Computed values

With r²SCAN ΔSCF on r²SCAN+rVV10 geometries, we obtain for an N atom (in a molecule with no bond to the surface; bonded to 2 C and Hf; accepting an H bond from O; one of 3 alike) of intact adsorbed HfCp(NMe2)3 on α-cristobalite SiO2(101) with 4.9 single silanols per nm² (coverage 0.61 per nm²) (remark: its lab check passed, but had no case like this) a core-level N 1s binding energy (from the vacuum level of the adsorbate-free surface, calibrated to one measured line) of 403.62 eV.

Calculations on an N atom (bonded to 3 Ru of the surface) of adsorbed atomic N on Ru(0001), with a full layer of H in fcc hollows (coverage 0.99 per nm²) with PBEsol ΔSCF on r²SCAN+rVV10 geometries (remark: at best metastable, as a reacted form is lower; a bond of the surface opens) yield a core-level N 1s binding energy (from the Fermi level, calibrated to one measured line) of 396.82 eV.

Calculations on a surface N atom (bonded to H and 5 Ti; level with the adsorbate-free surface's top heavy atom) beside reacted HCOOH (split into CHO2 (on Ti) and H (on N)) on bare TiN(100) surface (surface coverage 0.86 nm⁻²) with r²SCAN ΔSCF on r²SCAN+rVV10 geometries (remark: its lab check passed, but had no case like this; other products may be lower) yield a core-level N 1s binding energy (from the Fermi level, calibrated to one measured line) of 397.70 eV, a core-level N 1s binding-energy shift (relative to the substrate's own line) of 0.49 eV, an initial-state part of the N 1s shift (relative to the substrate's own line) of -0.01 eV and a final-state (screening) part of the N 1s shift (relative to the substrate's own line) of 0.50 eV.

With PBEsol ΔSCF on r²SCAN+rVV10 geometries, we obtain for an N atom (in C2H6N; bonded to 2 C, and to Hf of the surface) of the adsorbed product of the step HfCp(NMe2)3 → Hf(C5H5)(NMe2)2* + NMe2* on clean m-HfO2(-111) (surface coverage 0.76 nm⁻²) (remark: its lab check passed, but had no case like this; the product may have lower forms) a core-level N 1s binding energy (from the vacuum level of the adsorbate-free surface, calibrated to one measured line) of 402.34 eV.

With r²SCAN ΔSCF on r²SCAN+rVV10 geometries, we obtain for a surface N atom (bonded to 3 H and Si; donating an H bond to N, donating an H bond to O; level with the adsorbate-free surface's top heavy atom) beside reacted hexafluoroacetylacetone (enol) (split into C5HF6O2 (with no bond to the surface) and H (on N)) on β-Si3N4(0001) slab terminated by 6.0 NH2 and 6.0 NH per square nanometer of surface (surface coverage 0.67 nm⁻²) (remark: its lab check passed, but had no case like this; other products may be lower) a core-level N 1s binding energy (from the vacuum level of the adsorbate-free surface, calibrated to one measured line) of 404.14 eV, a core-level N 1s binding-energy shift (relative to the substrate's own line) of 3.72 eV, an initial-state part of the N 1s shift (relative to the substrate's own line) of 2.65 eV and a final-state (screening) part of the N 1s shift (relative to the substrate's own line) of 1.07 eV.

Calculations on an N atom (bonded to 1 N at 1.34 Å and 3 Ti at 1.95 to 2.03 Å; 2.7 Å from the defect's centre; in the electrode's outer plane) at interstitial O (2.3 Å into the electrode from the electrode's outer plane) in a stack of a-HfO2 between two TiN(001) contacts (5.2 extra O/nm²) with PBEsol ΔSCF on r²SCAN geometries (remark: atoms' shifts narrowly missed their lab check; one small model of the interface; the stack has a lower, rebuilt form; includes a wider rearrangement of the stack) yield a core-level N 1s binding energy (from the Fermi level, calibrated to one measured line) of 397.54 eV, a core-level N 1s binding-energy shift (relative to the mean line inside the electrode without the defect) of 0.04 eV, an initial-state part of the N 1s shift (relative to the mean line inside the electrode without the defect) of -0.24 eV and a final-state (screening) part of the N 1s shift (relative to the mean line inside the electrode without the defect) of 0.28 eV.

With HSE06 ΔSCF on r²SCAN+rVV10 geometries, we obtain for an N atom (in a molecule with no bond to the surface; bonded to 2 C and Si; accepting an H bond from O) of intact adsorbed SiMe3(NMe2) on amorphous InGaZnO4 with 6.9 OH per nm² (coverage 0.86 per nm²) (remark: its lab check passed, but had no case like this; one small patch, and a learned potential made the glass; the surface is metastable, as it has a lower form) a core-level N 1s binding energy (from the vacuum level of the adsorbate-free surface, calibrated to one measured line) of 403.69 eV.

With RPBE ΔSCF on r²SCAN+rVV10 geometries, we obtain for an N atom (bonded to 2 C and Hf) of intact adsorbed Hf(NMe2)4 on uncovered (110) face of molybdenum (surface coverage 0.89 nm⁻²) (remark: its lab check passed, but had no case like this; the hole is probably overscreened in this small cell; a charge-transfer final state, so the main line may lie higher) a core-level N 1s binding energy (from the Fermi level, calibrated to one measured line) of 398.29 eV.

Calculations on an N atom (bonded to 6 Ti at 2.11 to 2.13 Å; 4.2 Å into the electrode from the electrode's outer plane) in a stack of metal-insulator-metal stack (amorphous ZrO2, TiN(001) electrodes) with r²SCAN ΔSCF (remark: atoms' shifts narrowly missed their lab check; one small model of the interface; the stack has a lower, rebuilt form) yield a core-level N 1s binding energy (from the Fermi level, calibrated to one measured line) of 397.18 eV and a core-level N 1s binding-energy shift (relative to the mean line inside the electrode) of 0.02 eV.

With RPBE ΔSCF on r²SCAN+rVV10 geometries, we obtain for an N atom (in C6H6N; bonded to H and C, and to 2 W of the surface) of the adsorbed product of the step aniline → NHPh* + H* (aniline dissociates at a bond to H) on uncovered (110) face of tungsten (surface coverage 0.88 nm⁻²) (remark: its lab check passed, but had no case like this; the product may have lower forms) a core-level N 1s binding energy (from the Fermi level, calibrated to one measured line) of 398.55 eV.

With r²SCAN ΔSCF on r²SCAN+rVV10 geometries, we obtain for an N atom (in C6H18HfN3; bonded to 2 C and Hf, and to Rh of the surface; one of 2 alike) of the adsorbed product of the step Hf(NMe2)4 → Hf(NMe2)3* + NMe2* on uncovered (111) face of rhodium (surface coverage 1.01 nm⁻²) (remark: its lab check passed, but had no case like this; the product may have lower forms) a core-level N 1s binding energy (from the Fermi level, calibrated to one measured line) of 398.48 eV.

With RPBE ΔSCF on r²SCAN+rVV10 geometries, we obtain for an N atom (in C8H24N4Ta; bonded to 2 C and Ta; N-C 1.44 to 1.46 Å, N-Ta 2.04 Å) of reacted Ta(NMe2)5 (split into C8H24N4Ta (on Si and Ti) and C2H6N (on Ti)) on TiSi2(001) (Strukturbericht C54, clean surface) (surface coverage 0.64 nm⁻²) (remark: its lab check passed, but had no case like this; the thin slab distorts; the surface is metastable, as it has a lower form; other products may be lower) a core-level N 1s binding energy (from the Fermi level, calibrated to one measured line) of 398.36 eV.

With HSE06 ΔSCF on r²SCAN+rVV10 geometries, we obtain for an N atom (in AlClH2N; bonded to 2 H and Al; accepting 2 H bonds from N, donating an H bond to N) of the adsorbed product of the step N-AlMeCl* + NH3 → N-AlCl(NH2)* + CH4 (earlier: AlMe2Cl monomer binds at N-H and loses Me as CH4) on (10-10)-oriented AlN whose outermost Al atoms each carry one NH2 and whose outermost N atoms each carry one H (surface coverage 1.08 nm⁻²) (remark: its lab check passed, but had no case like this; the product may have lower forms) a core-level N 1s binding energy (from the vacuum level of the adsorbate-free surface, calibrated to one measured line) of 401.87 eV and a core-level N 1s binding-energy shift (relative to the substrate's own line) of 0.93 eV.

With r²SCAN ΔSCF on r²SCAN+rVV10 geometries, we obtain for an N atom (bonded to 2 H and C, and to Zr of the surface; donating an H bond to O) of intact adsorbed aniline on hydroxylated monoclinic ZrO2(-111), with 4.5 bridging OH per nm² (coverage 0.75 per nm²) (remark: its lab check passed, but had no case like this; a bond of the surface opens) a core-level N 1s binding energy (from the vacuum level of the adsorbate-free surface, calibrated to one measured line) of 404.40 eV.

With PBEsol ΔSCF on r²SCAN+rVV10 geometries, we obtain for an N atom (bonded to H and 2 C, and to Ir of the surface) of intact adsorbed pyrrole on p(2×2)-O/Ir(111) (0.25 ML, fcc hollow) (surface coverage 0.98 nm⁻²) (remark: its lab check passed, but had no case like this; a bond of the surface opens) a core-level N 1s binding energy (from the Fermi level, calibrated to one measured line) of 399.62 eV.

Calculations on an N atom (bonded to 2 C and Sn) of intact adsorbed Sn(NMe2)4 on bare NiAl(110) surface (surface coverage 1.08 nm⁻²) with PBEsol ΔSCF on r²SCAN+rVV10 geometries (remark: its lab check passed, but had no case like this; partly dissociated, with a bond stretched by over 18%; the hole is probably overscreened in this small cell; a charge-transfer final state, so the main line may lie higher) yield a core-level N 1s binding energy (from the Fermi level, calibrated to one measured line) of 398.24 eV.

With PBEsol ΔSCF on r²SCAN+rVV10 geometries, we obtain for an N atom (bonded to H and 2 C) of gaseous imidazole (free molecule) a core-level N 1s binding energy (from the vacuum level, calibrated to one measured line) of 406.80 eV and a core-level N 1s binding-energy shift (relative to N bonded to 3 H in gaseous NH3) of 1.28 eV.

With PBEsol ΔSCF on r²SCAN+rVV10 geometries, we obtain for an N atom (bonded to 2 C and Si, and to Si of the surface) of intact adsorbed SiH3(NEt2) on bare CoSi2(111), ending in a Si-Co-Si trilayer (coverage 0.91 per nm²) (remark: its lab check passed, but had no case like this; at best metastable, as a reacted form is lower) a core-level N 1s binding energy (from the Fermi level, calibrated to one measured line) of 399.65 eV.

Calculations on an N atom (in C8H25MoN4; bonded to H, 2 C and Mo; donating an H bond to O) of reacted Mo(NMe2)4 (turned into C8H25MoN4 (with H from the slab, on O)) on OH-terminated amorphous Al2O3 (7.2 OH nm⁻²) (surface coverage 0.90 nm⁻²) with HSE06 ΔSCF on r²SCAN+rVV10 geometries (remark: its lab check passed, but had no case like this; one small patch, and a learned potential made the glass; the surface is metastable, as it has a lower form; other products may be lower) yield a core-level N 1s binding energy (from the vacuum level of the adsorbate-free surface, calibrated to one measured line) of 405.05 eV.